Simulation summary

* a 6-layer stack of WSe2 in AbA BcB CaC AbA BcB CaC stacking, sites lettered from the bottom, anions in capitals: r²SCAN+rVV10 lattice const. (fixed to the 1L value) 3.303 Å, electrostatic potential of the top vacuum region relative to the bottom one -244.8 mV, out-of-plane 2D polarization (positive upward) -2.168 pC/m
* 5-layer stack of BN in Ab Bc Ca Ac Ca stacking, anion positions in capital letters, lowest atomic plane first: rev-vdW-DF2 (remark: not checked against measurements) lattice const. (fixed to the 1L value) 2.509 Å, interlayer adhesion energy per interface 21.23 meV Å⁻², electrostatic potential of the top vacuum region relative to the bottom one 280.0 mV, out-of-plane 2D polarization (positive upward) 2.479 pC/m
* parallel PtSe₂ (top)/HfSe₂ (bottom) bilayer along the AbC AbC → AbC BcA sliding path, registry given bottom first, anions in caps, strained to a shared lattice constant a: optB86b-vdW (remark: not checked against measurements) cell parameter a 3.719 Å, change in electrostatic potential difference across the slab (vacuum above minus vacuum below) 41.6 mV, switchable 2D polarization (half the absolute change in out-of-plane dipole moment per unit area) 0.184 pC/m
* a stack of MoSe2, WSe2 and WSe2 (bottom to top) in AbA CaC AbA stacking, sites lettered from the bottom, anions in capitals, strained to a common lattice: optB86b-vdW (remark: not checked against measurements) cell parameter a 3.295 Å, interlayer adhesion energy per interface 24.79 meV Å⁻², electrostatic potential of the top vacuum region relative to the bottom one 41.4 mV, out-of-plane 2D polarization (positive upward) 0.367 pC/m
* vertical stack of 4 WS₂ monolayers in the order AbA/CaC/AcA/CbC, anion positions in capital letters, lowest atomic plane first: DFT (LDA) (remark: not checked against measurements) lattice const. (fixed to the 1L value) 3.131 Å, electrostatic potential of the top vacuum region relative to the bottom one 0.0 mV, out-of-plane 2D polarization (positive upward) 0.000 pC/m
* AbA-BcB-CbC-AcA-stacked 4-layer MoSe₂, anion positions in capital letters, lowest atomic plane first: rev-vdW-DF2 (remark: not checked against measurements) lattice const. (fixed to the 1L value) 3.294 Å, interlayer adhesion energy per interface 22.74 meV Å⁻², electrostatic potential of the top vacuum region relative to the bottom one 0.0 mV, out-of-plane 2D polarization (positive upward) 0.000 pC/m
* a 5-layer stack of MoS2 in AbA BcB AbA CaC AbA stacking, sites lettered from the bottom, anions in capitals: r²SCAN+rVV10 lattice const. (fixed to the 1L value) 3.171 Å, electrostatic potential of the top vacuum region relative to the bottom one 2.0 mV, out-of-plane 2D polarization (positive upward) 0.018 pC/m
* monolayer Ga₂S₃ in the α-In₂Se₃ structure, ε_biaxial = -2%, optimised from a polar initial guess, 4-coordinated metal side down and 6-coordinated side up: DFT (LDA) (remark: not checked against measurements) cell parameter a 3.484 Å, thickness d (outermost atomic plane to outermost atomic plane) 5.95 Å, height of the middle anion above the metals' mean 0.326 Å, out-of-plane 2D polarization (positive upward) -13.76 pC/m, vacuum-to-vacuum electrostatic potential step (top minus bottom) -1.554 V, mean in-plane 2D stress (positive if tensile) -3.39 N/m
* bilayer of WSSe (Se-W-S from the bottom) on WSSe (S-W-Se from the bottom) sliding from AbA BaB to AbA CbC stacking, anion positions in capital letters, lowest atomic plane first: DFT (LDA) (remark: not checked against measurements) lattice const. (fixed to the 1L value) 3.191 Å, interlayer slip barrier from AbA BaB stacking 42.33 meV per unit cell, area-normalised barrier to interlayer sliding from AbA BaB stacking 4.801 meV Å⁻², activation barrier Ea along the sliding path from AbA CbC stacking 0.58 meV per unit cell, peak shear stress between the layers on leaving the AbA BaB registry 914 MPa
* parallel-stacked bilayer H-MoTe₂ sliding from AbA BcB to AbA CaC, out-of-plane pressure of 2 GPa, stacking labeled bottom to top, anions in uppercase: DFT (LDA) (remark: not checked against measurements) lattice const. (fixed to the 1L value) 3.465 Å, change in electrostatic potential difference across the slab (vacuum above minus vacuum below) 193.5 mV, switchable 2D polarization (half the absolute change in out-of-plane dipole moment per unit area) 0.857 pC/m, energy barrier to lateral sliding of the layers 48.33 meV per unit cell, E_barrier/A for interlayer sliding 4.649 meV Å⁻², peak shear stress between the layers 1177 MPa
* CuInP₂S₆-type monolayer CuInP₂S₆, biaxially strained by +1%, optimized starting from a polar structure, up-polarized: r²SCAN+rVV10 (remark: not checked against measurements) cell parameter a 6.147 Å, thickness d (outermost atomic plane to outermost atomic plane) 3.34 Å, out-of-plane 2D polarization (positive upward) 4.330 pC/m, vacuum-to-vacuum electrostatic potential step (top minus bottom) 0.489 V, mean in-plane 2D stress (positive if tensile) 0.94 N/m
* a parallel bilayer of InSe sliding from AbbA BccB to AbbA CaaC stacking, under a vertical pressure of 1 GPa, sites lettered from the bottom, anions in capitals: optB86b-vdW (remark: not checked against measurements) lattice const. (fixed to the 1L value) 4.022 Å, change in electrostatic potential difference across the slab (vacuum above minus vacuum below) 25.4 mV, switchable 2D polarization (half the absolute change in out-of-plane dipole moment per unit area) 0.112 pC/m, C11 (2D, monolayer) 52.7 N/m, C12 (2D, monolayer) 14.4 N/m
* bilayer of MoSSe (S-Mo-Se from the bottom) on MoSSe (Se-Mo-S from the bottom) sliding from AbA BcB to AbA CaC stacking, anion positions in capital letters, lowest atomic plane first: r²SCAN+rVV10 (remark: not checked against measurements) lattice const. (fixed to the 1L value) 3.236 Å, magnitude of the electrostatic potential step across a lone MoSSe layer on this lattice 0.741 V, change in electrostatic potential difference across the slab (vacuum above minus vacuum below) 132.2 mV, switchable 2D polarization (half the absolute change in out-of-plane dipole moment per unit area) 0.585 pC/m, interlayer binding energy per unit area 21.63 meV Å⁻², energy barrier to lateral sliding of the layers 15.84 meV per unit cell
* a stack of MoS2, WS2 and MoS2 (bottom to top) in AbA BcB AbA stacking, sites lettered from the bottom, anions in capitals, strained to a common lattice: r²SCAN+rVV10 (remark: not checked against measurements) cell parameter a 3.172 Å, isotropic in-plane strain imposed on the MoS₂ layer 0.02 %, isotropic in-plane strain imposed on the WS₂ layer -0.04 %, interlayer adhesion energy per interface 21.84 meV Å⁻², electrostatic potential of the top vacuum region relative to the bottom one 0.0 mV, out-of-plane 2D polarization (positive upward) 0.000 pC/m
* anti-aligned bilayer HfSe₂ under interlayer sliding (initial stacking AbC AcB, final stacking AbC BaC), biaxial strain ε = +2%, site order: bottom to top, uppercase = anion: DFT (LDA) (remark: not checked against measurements) in-plane lattice parameter a constrained to the monolayer value with the stated strain applied 3.748 Å, change in electrostatic potential difference across the slab (vacuum above minus vacuum below) -177.1 mV, switchable 2D polarization (half the absolute change in out-of-plane dipole moment per unit area) 0.784 pC/m, energy barrier to lateral sliding of the layers 12.57 meV per unit cell, E_barrier/A for interlayer sliding 1.033 meV Å⁻², peak shear stress between the layers 242 MPa
* anti-aligned bilayer PtSe₂ under interlayer sliding (initial stacking AbC AcB, final stacking AbC BaC), out-of-plane pressure of 4 GPa, stacking labeled bottom to top, anions in uppercase: optB86b-vdW (remark: not checked against measurements) lattice const. (fixed to the 1L value) 3.710 Å, change in electrostatic potential difference across the slab (vacuum above minus vacuum below) -243.1 mV, switchable 2D polarization (half the absolute change in out-of-plane dipole moment per unit area) 1.076 pC/m, C11 (2D, monolayer) 72.1 N/m, C12 (2D, monolayer) 20.2 N/m
* bilayer of H-MoSTe (S-Mo-Te from the bottom) on WSe2 sliding from AbA BaB to AbA CbC stacking, registry given bottom first, anions in caps, strained to a shared lattice constant a: r²SCAN+rVV10 (remark: not checked against measurements) cell parameter a 3.325 Å, isotropic in-plane strain imposed on the WSe₂ layer 0.66 %, biaxial strain of the H-MoSTe (S-Mo-Te from the bottom) layer -0.74 %, magnitude of the electrostatic potential step across a lone H-MoSTe layer on this lattice 1.536 V, change in electrostatic potential difference across the slab (vacuum above minus vacuum below) -40.0 mV, switchable 2D polarization (half the absolute change in out-of-plane dipole moment per unit area) 0.177 pC/m
* anti-aligned bilayer SnSe₂ under interlayer sliding (initial stacking AbC AcB, final stacking AbC BaC), biaxial strain ε = +2%, site order: bottom to top, uppercase = anion: rev-vdW-DF2 (remark: not checked against measurements) in-plane lattice parameter a constrained to the monolayer value with the stated strain applied 3.915 Å, change in electrostatic potential difference across the slab (vacuum above minus vacuum below) -76.8 mV, switchable 2D polarization (half the absolute change in out-of-plane dipole moment per unit area) 0.340 pC/m, C11 (2D, monolayer) 52.4 N/m, C12 (2D, monolayer) 11.2 N/m
* a parallel bilayer of PtSe2 on HfS2 sliding from AbC AbC to AbC BcA stacking, sites lettered from the bottom, anions in capitals, strained to a common lattice: DFT (LDA) (remark: not checked against measurements) cell parameter a 3.620 Å, change in electrostatic potential difference across the slab (vacuum above minus vacuum below) 107.5 mV, switchable 2D polarization (half the absolute change in out-of-plane dipole moment per unit area) 0.476 pC/m, sliding barrier (out of AbC AbC stacking) 32.24 meV per unit cell, sliding barrier per area (out of AbC AbC stacking) 2.841 meV/Å², sliding barrier (out of AbC BcA stacking) 6.66 meV per unit cell
* 4-layer stack of WSi2N4 in AbBcBbA BcCaCcB CaAbAaC AbBcBbA stacking, anion positions in capital letters, lowest atomic plane first: r²SCAN+rVV10 lattice const. (fixed to the 1L value) 2.895 Å
* a bilayer of α-In2Se3 (fourfold side up) on α-In2Se3 (fourfold side down) sliding from AbBcA BaCcB to AbBcA CbAaC stacking, at +2% biaxial strain, sites lettered from the bottom, anions in capitals: DFT (LDA) (remark: not checked against measurements) in-plane lattice parameter a constrained to the monolayer value with the stated strain applied 4.061 Å, change in electrostatic potential difference across the slab (vacuum above minus vacuum below) -86.1 mV, switchable 2D polarization (half the absolute change in out-of-plane dipole moment per unit area) 0.381 pC/m, peak shear stress between the layers 443 MPa, C11 (2D, monolayer) 63.7 N/m, C12 (2D, monolayer) 23.2 N/m
* single-layer GaSe topped by a parallel ZrSe₂ monolayer that slides to take the stacking sequence from AbbA BcA to AbbA CaB, registry given bottom first, anions in caps, strained to a shared lattice constant a: DFT (LDA) (remark: not checked against measurements) cell parameter a 3.708 Å, change in electrostatic potential difference across the slab (vacuum above minus vacuum below) 158.2 mV, switchable 2D polarization (half the absolute change in out-of-plane dipole moment per unit area) 0.700 pC/m, sliding barrier (out of AbbA BcA stacking) 28.83 meV per unit cell, sliding barrier per area (out of AbbA BcA stacking) 2.422 meV/Å², sliding barrier (out of AbbA CaB stacking) 4.20 meV per unit cell
* bilayer of α-In2Se3-type Ga2Se3 (fourfold side down) sliding from AbBcA BcCaB to AbBcA CaAbC stacking, anion positions in capital letters, lowest atomic plane first: DFT (LDA) (remark: not checked against measurements) lattice const. (fixed to the 1L value) 3.736 Å
* an antiparallel bilayer of PtS2 sliding from AbC AcB to AbC BaC stacking, under a vertical pressure of 4 GPa, sites lettered from the bottom, anions in capitals: rev-vdW-DF2 (remark: not checked against measurements) lattice const. (fixed to the 1L value) 3.547 Å, change in electrostatic potential difference across the slab (vacuum above minus vacuum below) -313.3 mV, switchable 2D polarization (half the absolute change in out-of-plane dipole moment per unit area) 1.387 pC/m, C11 (2D, monolayer) 86.3 N/m, C12 (2D, monolayer) 23.8 N/m